{"formula": "beta-Ga2O3", "case": "Sc(Ga), ground-state structure at each charge state q", "xc": "DD-r²SCAN", "remark": "not checked against measurements", "relaxation volume (charge 0) [Å³]": 6.3, "slope of the formation energy with tensile biaxial strain in the (001) plane (charge 0) [meV/%]": -115, "slope of the formation energy with tensile strain under uniaxial stress along [100] (charge 0) [meV/%]": -27}
{"formula": "α-Al2O3", "case": "Si(Al)–H(i) center, ground-state structure at each charge state q", "xc": "DD-r²SCAN", "remark": "the pair may not be bound; not checked against measurements", "relaxation volume (charge +2, Fermi level at the valence band top) [Å³]": 1.2, "relaxation volume (charge +2, Fermi level at the conduction band bottom) [Å³]": 17.3, "slope of the formation energy with tensile biaxial strain in the (001) plane (charge +2, Fermi level at the valence band top) [meV/%]": 158, "slope of the formation energy with tensile strain under uniaxial stress along [100] (charge +2, Fermi level at the valence band top, minimum over orientations) [meV/%]": 26, "slope of the formation energy with tensile strain under uniaxial stress along [100] (charge +2, Fermi level at the valence band top, maximum over orientations) [meV/%]": 75}
{"formula": "monoclinic HfO2", "sg": "P2_1/c", "case": "P(i), at the energy minimum of the migration path", "xc": "r2SCAN", "remark": "not checked against measurements", "relaxation volume (charge -1, Fermi level at the valence band top) [Å³]": 9.1, "relaxation volume (charge -1, Fermi level at the conduction band bottom) [Å³]": 8.2}
{"formula": "GaN", "case": "Rh(Ga), ground-state structure at each charge state q", "xc": "r2SCAN", "remark": "not checked against measurements", "relaxation volume (charge +1, Fermi level at the valence band top) [Å³]": 3.6, "relaxation volume (charge +1, Fermi level at the conduction band bottom) [Å³]": 9.3, "slope of the formation energy with tensile biaxial strain in the (001) plane (charge +1, Fermi level at the valence band top) [meV/%]": -143, "slope of the formation energy with tensile strain under uniaxial stress along [100] (charge +1, Fermi level at the valence band top, minimum over orientations) [meV/%]": -91, "slope of the formation energy with tensile strain under uniaxial stress along [100] (charge +1, Fermi level at the valence band top, maximum over orientations) [meV/%]": -27}
{"formula": "zinc blende SiC", "case": "B(Si), ground-state structure at each charge state q", "xc": "HSE06", "remark": "not checked against measurements", "relaxation volume (charge -1, Fermi level at the valence band top) [Å³]": -6.2, "relaxation volume (charge -1, Fermi level at the conduction band bottom) [Å³]": -5.8, "slope of the formation energy with tensile biaxial strain in the (001) plane (charge -1, Fermi level at the valence band top) [meV/%]": 119, "slope of the formation energy with tensile strain under uniaxial stress along [110] (charge -1, Fermi level at the valence band top) [meV/%]": 63}
{"formula": "Si", "sg": "Fd-3m", "case": "V_Si at the interstitial-type Frank partial, Burgers vector 1/3⟨111⟩, line along ⟨110⟩, fault plane (111), core structure: 5/7 ring, with every atom fourfold, one defect per 15.4 Å of line", "xc": "r2SCAN", "relaxation volume (in the bulk, charge 0) [Å³]": -21.2}
{"formula": "Mo", "sg": "Im-3m", "case": "Sn on Mo's site next to a vacancy of Mo, in the lowest form on its migration path", "xc": "RPBE", "remark": "the same calculation in PBEsol missed its lab check", "relaxation volume [Å³]": -1.6}
{"formula": "θ-TaN", "sg": "P-6m2", "case": "Mg on Ta's site", "xc": "PBEsol", "remark": "not checked against measurements", "relaxation volume [Å³]": -0.3, "local moment on the solute [μB]": 0.0, "change in the total moment from the defect [μB]": 0.0, "slope of the formation energy with tensile biaxial strain in the (001) plane [meV/%]": -51, "slope of the formation energy with tensile strain under uniaxial stress along [100] [meV/%]": -18}
{"formula": "sinoite (Si2N2O)", "case": "Cu(Si), ground-state structure at each charge state q", "xc": "r2SCAN", "remark": "not checked against measurements", "relaxation volume (charge -1, Fermi level at the valence band top) [Å³]": 8.5, "relaxation volume (charge -1, Fermi level at the conduction band bottom) [Å³]": -2.1}
{"formula": "IrSi", "sg": "Pnma", "case": "C migration by the interstitial mechanism, at the highest saddle for diffusion in three dimensions, C next to 3 Si and 1 Ir, host Si displaced off the lattice sites", "xc": "r2SCAN", "remark": "rough, from a coarse k-mesh", "relaxation volume [Å³]": 8.8}
{"formula": "AlN", "case": "P(Al), ground-state structure at each charge state q", "xc": "HSE06", "remark": "not checked against measurements", "relaxation volume (charge -2, Fermi level at the valence band top) [Å³]": 11.4, "relaxation volume (charge -2, Fermi level at the conduction band bottom) [Å³]": -2.6, "slope of the formation energy with tensile biaxial strain in the (001) plane (charge -2, Fermi level at the valence band top) [meV/%]": -310, "slope of the formation energy with tensile strain under uniaxial stress along [100] (charge -2, Fermi level at the valence band top, minimum over orientations) [meV/%]": -144, "slope of the formation energy with tensile strain under uniaxial stress along [100] (charge -2, Fermi level at the valence band top, maximum over orientations) [meV/%]": -43}
{"formula": "cubic CaF2", "case": "F(i)–H(i) center, ground-state structure at each charge state q", "xc": "DD-r²SCAN", "remark": "not checked against measurements", "relaxation volume (charge 0) [Å³]": 8.9, "slope of the formation energy with tensile biaxial strain in the (001) plane (charge 0) [meV/%]": -76, "slope of the formation energy with tensile strain under uniaxial stress along [110] (charge 0, minimum over orientations) [meV/%]": -38, "slope of the formation energy with tensile strain under uniaxial stress along [110] (charge 0, maximum over orientations) [meV/%]": -4}
{"formula": "MoSi2", "sg": "I4/mmm", "case": "N(i)", "xc": "r2SCAN", "relaxation volume (225-site supercell) [Å³]": 10.4, "distance from the defect atom to the nearest Si atom [Å]": 1.75, "Bader charge of the N defect atom [e]": -2.16}
{"formula": "ordered Hf0.5Zr0.5O2", "sg": "Pc", "case": "O(i)–O(i) center, chemically ordered alloy, most stable configuration at every charge state", "xc": "DD-r²SCAN", "remark": "not checked against measurements", "relaxation volume (charge +2, Fermi level at the valence band top) [Å³]": 16.9, "relaxation volume (charge +2, Fermi level at the conduction band bottom) [Å³]": 21.2, "slope of the formation energy with tensile biaxial strain in the (001) plane (charge +2, Fermi level at the valence band top) [meV/%]": -275, "slope of the formation energy with tensile strain under uniaxial stress along [100] (charge +2, Fermi level at the valence band top) [meV/%]": -128}
{"formula": "InGaZnO4", "sg": "P2/m", "case": "Co(i), cation-ordered cell, lowest-energy image of the migration path", "xc": "r2SCAN", "remark": "a rival form or path lies close; not checked against measurements", "relaxation volume (charge +2, Fermi level at the valence band top) [Å³]": 20.3, "relaxation volume (charge +2, Fermi level at the conduction band bottom) [Å³]": 26.6}
{"formula": "monoclinic ZrO2", "case": "V(O)–V(O) center, ground-state structure at each charge state q", "xc": "r2SCAN", "remark": "not checked against measurements", "relaxation volume (charge 0) [Å³]": -1.7, "slope of the formation energy with tensile biaxial strain in the (001) plane (charge 0) [meV/%]": -37, "slope of the formation energy with tensile strain under uniaxial stress along [100] (charge 0) [meV/%]": -1}